Computed values

formula; symmetry; system; theory; remark; overall reaction energy per removed atom [eV]
BaF₂ (bulk); Fm-3m; etch reaction BaF2(s) + 2 CH4(g) → Ba(CH3)2(g) + 2 HF(g); r2SCAN+rVV10; -; 9.86
MnCl₂ (bulk); R-3m; etch reaction MnCl2(s) + CH3SH(g) → MnCl(SCH3)(g) + HCl(g); ωB97M-V//r2SCAN+rVV10; only r2SCAN+rVV10 has a lab check's verdict; 3.24
PdCl₂ (bulk); Pnnm; etch reaction PdCl2(s) + THF(g) → PdCl2(THF)(g); RPBE//r2SCAN+rVV10; only r2SCAN+rVV10 has a lab check's verdict; 0.75
(110) NiF₂ surface; -; reaction Ni* + 2 F* + 2 Si(CH3)3(OCH3)(g) → Ni vacancy + Ni(OCH3)2(g) + 2 SiF(CH3)3(g) at a top Ni atom (originally bonded to 5 F), simulation cell with a 1.20 nm² cross-section parallel to the surface; RPBE//r2SCAN+rVV10; r2SCAN+rVV10 missed its lab check on which materials etch; 1.63